Computed values

formula, space group, system, method, remark, result
Al2GaMg2(001) surface, P2/m, thickness t = 13.8 Å, r2SCAN, -, mean distance to the nearest neighbour 2.806 Å; distance between the film's outermost nuclei 12.47 Å; shortest distance between two atoms 2.681 Å
Co3Pt3Ni, R3m, "(11-20) surface, 5.3 Å film", PBEsol, -, mean distance to the nearest neighbour 2.413 Å; distance between the film's outermost nuclei 4.056 Å; shortest distance between two atoms 2.266 Å
ordered Rb0.5K0.5C(010) surface, Pnma, thickness t = 5.7 Å, HSE06, -, mean distance to the nearest neighbour 2.081 Å; distance between the film's outermost nuclei 3.000 Å; shortest distance between two atoms 1.256 Å
Y3GeTe2(100) surface, Immm, thickness t = 8.4 Å, r2SCAN, -, mean distance to the nearest neighbour 2.900 Å; distance between the film's outermost nuclei 6.802 Å; shortest distance between two atoms 2.741 Å
TaIrO4, C2/m, "(001) surface, 12.7 Å film", HSE06, -, mean distance to the nearest neighbour 1.908 Å; distance between the film's outermost nuclei 10.86 Å; shortest distance between two atoms 1.767 Å
Fe4Mn(010) surface, Fmmm, thickness t = 7.8 Å, PBEsol, doubtful, mean distance to the nearest neighbour 2.372 Å; distance between the film's outermost nuclei 5.969 Å; shortest distance between two atoms 2.255 Å
MgMo4Ir5, P4/mmm, "(110) surface, 3.9 Å film", r2SCAN, -, mean distance to the nearest neighbour 2.559 Å; distance between the film's outermost nuclei 2.445 Å; shortest distance between two atoms 2.521 Å
GaInYLa, -, "(110)-oriented film, ca. 8 Å thick, outermost indium exchanged for thallium", PBEsol, -, mean distance to the nearest neighbour 3.130 Å; height between the outermost atoms 5.996 Å; distance from a replaced site to the nearest atom of the rest of the film 3.183 Å
ordered PbSnSe0.5Te1.5(100) surface, C2/m, thickness t = 14.5 Å, r2SCAN, -, mean distance to the nearest neighbour 2.978 Å; distance between the film's outermost nuclei 14.86 Å; shortest distance between two atoms 2.851 Å
Zn2PdY3(110) surface, P4/mmm, thickness t = 5.0 Å, r2SCAN, -, mean distance to the nearest neighbour 2.893 Å; distance between the film's outermost nuclei 2.982 Å; shortest distance between two atoms 2.789 Å
MnP-type WP(110) surface, Pnma, thickness t = 7.0 Å, r2SCAN, -, mean distance to the nearest neighbour 2.369 Å; distance between the film's outermost nuclei 6.858 Å; shortest distance between two atoms 2.298 Å
Sn2VS5Se, Cm, "free-standing 2D crystal, 1 ML", rVV10, -, mean distance to the nearest neighbour 2.494 Å; height between the outermost atoms 3.203 Å; lattice constant a 3.631 Å; lattice constant b 19.24 Å
NbWMo4, Cmm2, "(010) surface, 11.2 Å film", r2SCAN, -, mean distance to the nearest neighbour 2.687 Å; distance between the film's outermost nuclei 9.143 Å; shortest distance between two atoms 2.647 Å
Ga3RhSc2(10-10) surface, P6_3/mmc, thickness t = 9.1 Å, r2SCAN, -, mean distance to the nearest neighbour 2.689 Å; distance between the film's outermost nuclei 7.919 Å; shortest distance between two atoms 2.547 Å
Pt2Ca(10-10) surface, P6_3/mmc, thickness t = 4.6 Å, r2SCAN, -, mean distance to the nearest neighbour 2.787 Å; distance between the film's outermost nuclei 3.334 Å; shortest distance between two atoms 2.578 Å
Pt5MoV4(110) surface, P4/mmm, thickness t = 7.6 Å, r2SCAN, -, mean distance to the nearest neighbour 2.594 Å; distance between the film's outermost nuclei 5.620 Å; shortest distance between two atoms 2.512 Å
PdHfSi(10-10) surface, P-62m, thickness t = 13.2 Å, r2SCAN, -, mean distance to the nearest neighbour 2.564 Å; distance between the film's outermost nuclei 11.60 Å; shortest distance between two atoms 2.453 Å
NpCl4, I41/amd, "(110) surface, 14.5 Å film", PBEsol, -, mean distance to the nearest neighbour 2.583 Å; distance between the film's outermost nuclei 14.59 Å; shortest distance between two atoms 2.451 Å
RhLaBa2O6(110) surface, Fm-3m, thickness t = 9.0 Å, r2SCAN, -, mean distance to the nearest neighbour 2.157 Å; distance between the film's outermost nuclei 8.401 Å; shortest distance between two atoms 1.842 Å
NpSi, Cmcm, "(001) surface, 10.2 Å film", r2SCAN, -, mean distance to the nearest neighbour 2.363 Å; distance between the film's outermost nuclei 9.024 Å; shortest distance between two atoms 2.285 Å
Al2CoIr(110) surface, P4/mmm, thickness t = 6.2 Å, r2SCAN, -, mean distance to the nearest neighbour 2.492 Å; distance between the film's outermost nuclei 4.448 Å; shortest distance between two atoms 2.435 Å
Ru4Zr5Sc(110) surface, P4/mmm, thickness t = 9.2 Å, r2SCAN, -, mean distance to the nearest neighbour 2.735 Å; distance between the film's outermost nuclei 7.175 Å; shortest distance between two atoms 2.628 Å
AlCu3Ni(11-20) surface, R3m, thickness t = 9.1 Å, PBEsol, -, mean distance to the nearest neighbour 2.435 Å; distance between the film's outermost nuclei 8.438 Å; shortest distance between two atoms 2.322 Å
MnFeAl, P4/nmm, "(101) surface, 10.7 Å film", PBEsol, -, mean distance to the nearest neighbour 2.375 Å; distance between the film's outermost nuclei 9.518 Å; shortest distance between two atoms 2.270 Å